* bare (110) face of molybdenum, reaction C5H13O2Si* → C3H7* + C2H6O2Si* at a full inhibitor layer of trimethoxy(propyl)silane (bound by Si(nPr)(OMe)3 → SiC5H13O2* + CH2O* + ½ H2; 2.0 per nm²), 1.54 nm² cell: transition-state theory on rev-vdW-DF2//r2SCAN+rVV10 (remark: r2SCAN+rVV10 missed its lab check on layers' densities and losses; a higher saddle may lie on the way; other bonds change too; the product can fall back, so it assumes a further step that takes 1 s; the products may lie far above their lowest places; with estimated vibrations) log10 of the site-normalised net rate (s⁻¹) at 150 °C, parallel reactions not considered -3.0, log10 of the site-normalised net rate (s⁻¹) at 250 °C, parallel reactions not considered -2.5
* amorphous HfO2 with 6.7 OH per nm², reaction O-H* + ZrCl4 → O-ZrCl3* + HCl at a full inhibitor layer of aniline (bound by aniline + OH* → C6H6N* + H2O; 4.2 per nm²), less one molecule per cell,, 1.19 nm² cell, gas at 10 Pa: transition-state theory on optB88-vdW//r2SCAN+rVV10 (remark: not checked against measurements; one patch of a glass that a learned potential made; with estimated vibrations) log10 of the site-normalised net rate (s⁻¹) at 150 °C, parallel reactions not considered -0.4, log10 of the site-normalised net rate (s⁻¹) at 250 °C, parallel reactions not considered 2.2, log10 of the site-normalised net rate (s⁻¹) at 350 °C, parallel reactions not considered 3.1
* TiN(111), with a full layer of O in the places of the next N, and H on one O in three, reaction O-H* + HfCl4 → O-HfCl3* + HCl at a full inhibitor layer of 3-hexyne (bound by hexyne + H* → C6H11*; 3.1 per nm²), less one molecule per cell,, 1.62 nm² cell, gas at 10 Pa: transition-state theory on rev-vdW-DF2//r2SCAN+rVV10 (remark: not checked against measurements; the top may be a constrained point on the way into the layer; with estimated vibrations) log10 of the site-normalised net rate (s⁻¹) at 150 °C, parallel reactions not considered -4.0, log10 of the site-normalised net rate (s⁻¹) at 250 °C, parallel reactions not considered -3.5, log10 of the site-normalised net rate (s⁻¹) at 350 °C, parallel reactions not considered -3.2
* Si(100)-(2×1), with one OH and one H on each dimer, and every OH on the same side of the row, reaction Si-H* + MoCl5 → Si-Cl* + MoHCl4 at a full inhibitor layer of (dimethylamino)trimethylsilane (bound by SiMe3(NMe2) + H* → SiC3H9* + C2H7N; 3.4 per nm²), less one molecule per cell,, 1.18 nm² cell, gas at 10 Pa: transition-state theory on optB88-vdW//r2SCAN+rVV10 (remark: not checked against measurements; an electron may have moved between the precursor and the surface; an unconfirmed saddle; with estimated vibrations) log10 of the site-normalised net rate (s⁻¹) at 250 °C, parallel reactions not considered -2.6, log10 of the site-normalised net rate (s⁻¹) at 400 °C, parallel reactions not considered -2.0, log10 of the site-normalised net rate (s⁻¹) at 550 °C, parallel reactions not considered -1.7
* bare (110) face of tungsten, reaction Si2Cl6 → Si(SiCl3)Cl2* + Cl* at a full inhibitor layer of aniline (bound by aniline → C6H6N* + ½ H2; 2.7 per nm²), less one molecule per cell,, 1.48 nm² cell, gas at 10 Pa: transition-state theory on rev-vdW-DF2//r2SCAN+rVV10 (remark: not checked against measurements; other bonds change too; with estimated vibrations) log10 of the site-normalised net rate (s⁻¹) at 250 °C, parallel reactions not considered 4.1, log10 of the site-normalised net rate (s⁻¹) at 400 °C, parallel reactions not considered 4.1, log10 of the site-normalised net rate (s⁻¹) at 550 °C, parallel reactions not considered 3.5
* bare (0001) face of ruthenium, reaction TiI4 → TiI3* + I* at a full inhibitor layer of butanethiol (bound by BuSH → C4H9S* + ½ H2; 5.7 per nm²), 1.57 nm² cell, gas at 10 Pa: transition-state theory on optB88-vdW//r2SCAN+rVV10 (remark: not checked against measurements; from a constrained structure, not a true saddle; its electronic state is in doubt; the final products' energy is unknown; the inhibitors move aside, over an unknown barrier; the top may be a constrained point on the way into the layer; with estimated vibrations) log10 of the site-normalised net rate (s⁻¹) at 250 °C, parallel reactions not considered -35.8, log10 of the site-normalised net rate (s⁻¹) at 400 °C, parallel reactions not considered -28.1, log10 of the site-normalised net rate (s⁻¹) at 550 °C, parallel reactions not considered -23.1
* amorphous SiO2 with 4.1 OH per nm², reaction O-H* + HfCl4 → O-HfCl3* + HCl at a full inhibitor layer of benzoic acid (bound by PhCOOH + OH* → C7H5O2* + H2O; 3.4 per nm²), 1.45 nm² cell, gas at 10 Pa: transition-state theory on optB88-vdW//r2SCAN+rVV10 (remark: not checked against measurements; one patch of a glass that a learned potential made; the slab has a lower form; with estimated vibrations) log10 of the site-normalised net rate (s⁻¹) at 150 °C, parallel reactions not considered -10.0, log10 of the site-normalised net rate (s⁻¹) at 250 °C, parallel reactions not considered -8.3, log10 of the site-normalised net rate (s⁻¹) at 350 °C, parallel reactions not considered -7.1
* wurtzite CoO(0001) with 5.7 bridging OH per nm² (a model of native cobalt oxide), reaction O-H* + Hf(NMe2)4 → O-Hf(NMe2)3* + HNMe2 (Hf(NMe2)4 = tetrakis(dimethylamido)hafnium) at a full inhibitor layer of (dimethylamino)trimethylsilane (bound by SiMe3(NMe2) + H* → SiC3H9* + C2H7N; 2.8 per nm²), less one molecule per cell,, 1.40 nm² cell, gas at 10 Pa: transition-state theory on HSE06-D3(BJ)//r2SCAN+rVV10 (remark: not checked against measurements; with estimated vibrations) log10 of the site-normalised net rate (s⁻¹) at 150 °C, parallel reactions not considered -0.4, log10 of the site-normalised net rate (s⁻¹) at 250 °C, parallel reactions not considered -1.8, log10 of the site-normalised net rate (s⁻¹) at 350 °C, parallel reactions not considered -2.6
* amorphous MoO3 with 4.1 OH per nm² (a model of molybdenum's native oxide), carrying the product of O-H* + MoCl5 → O-MoCl4* + HCl (with that O pulled off the surface), reaction MoOCl4* + H2 → MoHOCl3* + HCl, 1.46 nm² cell, gas at 10 Pa: transition-state theory on optB88-vdW//r2SCAN+rVV10 (remark: not checked against measurements; an approximate top, which may be no true saddle; one patch of a glass that a learned potential made; the precursor's own reaction is doubtful; with estimated vibrations) log10 of the site-normalised net rate (s⁻¹) at 150 °C, parallel reactions not considered -13.4, log10 of the site-normalised net rate (s⁻¹) at 250 °C, parallel reactions not considered -10.1, log10 of the site-normalised net rate (s⁻¹) at 350 °C, parallel reactions not considered -7.8, log10 of the site-normalised net rate (s⁻¹) at 450 °C, parallel reactions not considered -6.2
* amorphous Ta2O5 with 4.7 OH per nm², carrying the product of Ru(PhEt)(Et-chd) → RuC8H12* + C8H10* (and then C8H10 leaves to the gas), reaction Ru(Et-chd)* + H2 → Ru(H2)* + Et-chd (with the co-reactant's H-H bond parted), 1.27 nm² cell, gas at 10 Pa: transition-state theory on HSE06-D3(BJ)//r2SCAN+rVV10 (remark: not checked against measurements; a barrierless path may exist; a higher saddle may lie on the way; a lower path may exist; includes a rearrangement of the surface; one patch of a glass that a learned potential made; the precursor's own reaction is doubtful; the slab has a lower form) log10 of the site-normalised net rate (s⁻¹) at 150 °C, parallel reactions not considered -9.8, log10 of the site-normalised net rate (s⁻¹) at 250 °C, parallel reactions not considered -7.4, log10 of the site-normalised net rate (s⁻¹) at 350 °C, parallel reactions not considered -5.8, log10 of the site-normalised net rate (s⁻¹) at 450 °C, parallel reactions not considered -4.6
* bare Rh(111), reaction C4H9S* → C4H8 + SH* at a full inhibitor layer of butanethiol (bound by BuSH → C4H9S* + ½ H2; 7.0 per nm²), 0.99 nm² cell: transition-state theory on optB88-vdW//r2SCAN+rVV10 (remark: r2SCAN+rVV10 missed its lab check on layers' densities and losses; a higher saddle may lie on the way; a lower path may exist; its electronic state is in doubt; r2SCAN+rVV10's magnetism here may be an artefact; the loss may only thin the layer; with estimated vibrations) log10 of the site-normalised net rate (s⁻¹) at 150 °C, parallel reactions not considered -14.0, log10 of the site-normalised net rate (s⁻¹) at 250 °C, parallel reactions not considered -8.9, log10 of the site-normalised net rate (s⁻¹) at 350 °C, parallel reactions not considered -5.4, log10 of the site-normalised net rate (s⁻¹) at 450 °C, parallel reactions not considered -2.9
* bare Cu(111), reaction Ta(NMe2)5 → Ta(NMe2)4* + NMe2* (Ta(NMe2)5 = pentakis(dimethylamido)tantalum) at a full inhibitor layer of aniline (bound by aniline → C6H6N* + ½ H2; 5.4 per nm²), 1.48 nm² cell, gas at 10 Pa: transition-state theory on optB88-vdW//r2SCAN+rVV10 (remark: not checked against measurements; a higher saddle may lie on the way; a product has no bond to the surface, and might desorb; a surface atom is drawn up, over an unknown barrier; an unconfirmed saddle; the product can fall back, so it assumes a further step that takes 1 s; with estimated vibrations) log10 of the site-normalised net rate (s⁻¹) at 150 °C, parallel reactions not considered -29.5, log10 of the site-normalised net rate (s⁻¹) at 250 °C, parallel reactions not considered -26.7, log10 of the site-normalised net rate (s⁻¹) at 350 °C, parallel reactions not considered -24.8
* bare Co(0001), reaction Co(CO)3(NO) → O* + C3CoNO3*, 0.84 nm² cell, gas at 10 Pa: transition-state theory on optB88-vdW//r2SCAN+rVV10 (remark: r2SCAN+rVV10 missed its lab check on sticking probabilities; with estimated vibrations) log10 of the site-normalised net rate (s⁻¹) at 150 °C, parallel reactions not considered 4.3, log10 of the site-normalised net rate (s⁻¹) at 250 °C, parallel reactions not considered 4.2, log10 of the site-normalised net rate (s⁻¹) at 350 °C, parallel reactions not considered 4.2, log10 of the site-normalised net rate (s⁻¹) at 450 °C, parallel reactions not considered 4.2
* amorphous Al2O3 bearing 7.2 fluorine atoms per square nanometer, reaction Hf(NMe2)4 → Hf(NMe2)3* + NMe2* (Hf(NMe2)4 = tetrakis(dimethylamido)hafnium) at a full inhibitor layer of aniline (bound by aniline → aniline*; 0.9 per nm²), 1.11 nm² cell, gas at 10 Pa: transition-state theory on HSE06-D3(BJ)//r2SCAN+rVV10 (remark: not checked against measurements; from a constrained structure, not a true saddle; in the adsorbed product the ligand only bridges to the surface; no saddle was found; one patch of a glass that a learned potential made; the product can fall back, so it assumes a further step that takes 1 s; the slab has a lower form; with estimated vibrations) log10 of the site-normalised net rate (s⁻¹) at 150 °C, parallel reactions not considered 3.8, log10 of the site-normalised net rate (s⁻¹) at 250 °C, parallel reactions not considered 0.3, log10 of the site-normalised net rate (s⁻¹) at 350 °C, parallel reactions not considered -2.6
* hydroxylated m-ZrO2(-111) with 4.5 × 10¹⁴ bridging OH/cm², reaction C2H5O* + H2O → EtOH + OH* at a full inhibitor layer of ethanol (bound by EtOH + OH* → C2H5O* + H2O; 4.5 per nm²), 1.33 nm² cell, gas at 10 Pa: transition-state theory on ωB97M-V//r2SCAN+rVV10 (remark: r2SCAN+rVV10 missed its lab check on layers' densities and losses; a lower path may exist; other bonds change too) log10 of the site-normalised net rate (s⁻¹) at 150 °C, parallel reactions not considered -0.2, log10 of the site-normalised net rate (s⁻¹) at 250 °C, parallel reactions not considered 2.1, log10 of the site-normalised net rate (s⁻¹) at 350 °C, parallel reactions not considered 2.3, log10 of the site-normalised net rate (s⁻¹) at 450 °C, parallel reactions not considered 2.2
* amorphous WO3 with 4.1 OH per nm² (a model of tungsten's native oxide), carrying the product of Mo(PhEt)2 → Mo(PhEt)* + PhEt, reaction Mo(PhEt)* + H2 → MoH(PhEt·H)*, 1.46 nm² cell, gas at 10 Pa: transition-state theory on rev-vdW-DF2//r2SCAN+rVV10 (remark: not checked against measurements; a higher saddle may lie on the way; a lower path may exist; one patch of a glass that a learned potential made; the precursor's own reaction is doubtful; the product can fall back, so it assumes a further step that takes 1 s; with estimated vibrations) log10 of the site-normalised net rate (s⁻¹) at 150 °C, parallel reactions not considered -11.1, log10 of the site-normalised net rate (s⁻¹) at 250 °C, parallel reactions not considered -10.9, log10 of the site-normalised net rate (s⁻¹) at 350 °C, parallel reactions not considered -10.8, log10 of the site-normalised net rate (s⁻¹) at 450 °C, parallel reactions not considered -10.7
* model Ru native oxide: disordered RuO2 overlayer on Ru(0001), 3.8 OH per nm², reaction O-H* + Hf(NMe2)4 → O-Hf(NMe2)3* + HNMe2 (Hf(NMe2)4 = tetrakis(dimethylamido)hafnium) at a full inhibitor layer of acetylacetone (enol) (bound by Hacac + OH* → C5H7O2* + H2O; 2.5 per nm²), less one molecule per cell,, 1.57 nm² cell, gas at 10 Pa: transition-state theory on optB88-vdW//r2SCAN+rVV10 (remark: not checked against measurements; an unconfirmed saddle; its electronic state is in doubt; one patch of a glass that a learned potential made; other bonds change too; with estimated vibrations) log10 of the site-normalised net rate (s⁻¹) at 150 °C, parallel reactions not considered 4.1, log10 of the site-normalised net rate (s⁻¹) at 250 °C, parallel reactions not considered 4.1, log10 of the site-normalised net rate (s⁻¹) at 350 °C, parallel reactions not considered 4.0
* H-covered Si0.5Ge0.5(100)-(2×1) in which both atoms of every dimer carry one H each, reaction Ge-H* + SiH3Cl → Ge-SiH3* + HCl, 1.22 nm² cell, gas at 10 Pa: transition-state theory on rev-vdW-DF2//r2SCAN+rVV10 (remark: this method missed its lab check on sticking probabilities; one random arrangement of the alloy; with estimated vibrations) log10 of the site-normalised net rate (s⁻¹) at 150 °C, parallel reactions not considered -14.0, log10 of the site-normalised net rate (s⁻¹) at 250 °C, parallel reactions not considered -11.0, log10 of the site-normalised net rate (s⁻¹) at 350 °C, parallel reactions not considered -8.9, log10 of the site-normalised net rate (s⁻¹) at 450 °C, parallel reactions not considered -7.4
* amorphous Si3N4 with 4.3 NH2 and 4.3 NH per nm², reaction [C9H21NO3Si]H* + Ru(EtCp)2 → [C9H21NO3Si]Ru(EtCp)* + EtCpH (Ru(EtCp)2 = bis(ethylcyclopentadienyl)ruthenium) at a full inhibitor layer of (3-aminopropyl)triethoxysilane (bound by APTES → SiC9H22NO3* + H*; 1.7 per nm²), less one molecule per cell,, 1.16 nm² cell, gas at 10 Pa: transition-state theory on ωB97M-V//r2SCAN+rVV10 (remark: not checked against measurements; its edge-sharing tetrahedra may be unusually reactive; one patch of a glass that a learned potential made; the slab has a lower form; with estimated vibrations) log10 of the site-normalised net rate (s⁻¹) at 150 °C, parallel reactions not considered -30.9, log10 of the site-normalised net rate (s⁻¹) at 250 °C, parallel reactions not considered -24.4, log10 of the site-normalised net rate (s⁻¹) at 350 °C, parallel reactions not considered -20.7
* clean (010) surface of orthorhombic NiSi (Pnma, b < a and b < c), reaction Ru(EtCp)2 → Ru(EtCp)* + EtCp* (Ru(EtCp)2 = bis(ethylcyclopentadienyl)ruthenium), 1.13 nm² cell, gas at 10 Pa: transition-state theory on rev-vdW-DF2//r2SCAN+rVV10 (remark: this method missed its lab check on sticking probabilities; a higher saddle may lie on the way; crowded by its periodic images; the adsorbed molecule has a nearly broken bond; the slab has a lower form) log10 of the site-normalised net rate (s⁻¹) at 150 °C, parallel reactions not considered 4.2, log10 of the site-normalised net rate (s⁻¹) at 250 °C, parallel reactions not considered 4.1, log10 of the site-normalised net rate (s⁻¹) at 350 °C, parallel reactions not considered 4.1, log10 of the site-normalised net rate (s⁻¹) at 450 °C, parallel reactions not considered 4.1
* (0001)-oriented hexagonal La2O3 with a hydroxyl-terminated surface carrying 10.0 OH sites per nm², reaction Ru(dmbd)(CO)3 → RuC9H10O3* (in which the surface's O-H bond parts; Ru(dmbd)(CO)3 = tricarbonyl(2,3-dimethylbutadiene)ruthenium), 1.20 nm² cell, gas at 10 Pa: transition-state theory on optB88-vdW//r2SCAN+rVV10 (remark: r2SCAN+rVV10 missed its lab check on sticking probabilities; the product can fall back, so it assumes a further step that takes 1 s; the slab has a lower form; the surface has many forms, and lower ones may exist) log10 of the site-normalised net rate (s⁻¹) at 150 °C, parallel reactions not considered -2.8, log10 of the site-normalised net rate (s⁻¹) at 250 °C, parallel reactions not considered -5.5, log10 of the site-normalised net rate (s⁻¹) at 350 °C, parallel reactions not considered -7.3, log10 of the site-normalised net rate (s⁻¹) at 450 °C, parallel reactions not considered -8.5